Simulation summary

O interstitial defect in a low-density amorphous InGaZnO4 network (4.75 g cm⁻³), charge -2, as an oxide ion, with O bonded to Ga at 1.84 Å, Ga at 1.86 Å, Zn at 2.03 Å by r2SCAN (remark: a learned potential made the glass) -> highest harmonic wavenumber of the defect's atoms, with the host held 670 cm-1, Bader charge of that O -1.32 e